Task: estimate the PET-OMat result for B₄CoNp (Pbam, orthorhombic) (temperature: 1600).
Answer: maximum minus minimum axial CTE (300–1600 K, uMLIP MD) 7.9 ppm/°C